Computed values

Crystal & Symmetry & System & Method & Result \\
\hline
SnSiGe2 & P3m1 & (11-20) surface, 4.1 Å film, hydrogen-capped & PBEsol & surface energy referenced to the bulk and molecular H$_{2}$ 0.273 J/m2 \\
ordered In₀.₅Ga₀.₅AlO₃ & Cm, #8 & neutral indium-on-aluminum antisite defect (In_Al) (6-fold site), 30-atom cell & PBE & average nearest-neighbor outward relaxation at the defect site 0.182 angstrom; greatest distance moved by any host atom 0.243 angstrom \\
monoclinic HfZrTi$_{2}$N$_{4}$ & C2/m, monoclinic & neutral hafnium monovacancy ($\mathrm{V_{Hf}}$), 32-atom supercell, referenced to the pure elements & PBEsol & defect formation enthalpy ΔH$_{f}$ 2.80 eV \\
orthorhombic CoNiGeSi & Pmn2$_{1}$, orthorhombic & (010) slab, 10.5 Å thin film & PBEsol & average nearest-neighbor distance 2.294 angstrom; film thickness t from the outermost nuclear positions 9.756 angstrom; min. internuclear distance 2.249 angstrom \\
rhombohedral Ba$_{2}$CuO$_{2}$Cl & R$\bar{3}$m, rhombohedral & neutral native oxygen interstitial ($\mathrm{O_{i}}$), cell size N$_{atoms}$ = 24 & PBEsol & greatest distance moved by any host atom 0.231 angstrom \\
trigonal WMoSTe$_{3}$ & P3m1, trigonal & neutral tellurium monovacancy ($\mathrm{V_{Te}}$) (site 1 of 3), cell size N$_{atoms}$ = 24 & HSE06@PBE & calculated widest DOS gap near the Fermi level E$_{F}$ 0.735 eV; calculated E$_{LUMO}$ − E$_{HOMO}$ 0.735 eV \\
tetragonal HfZr$_{4}$O$_{10}$ & I4/m, tetragonal & (101) slab, 8.5 Å thin film & PBEsol & calculated E$_{g}$ 3.91 eV \\
Ga3PAs2 & P3m1 & (11-20) surface, 3.9 Å film & PBE0@PBE & valence band maximum below the vacuum level 6.08 eV \\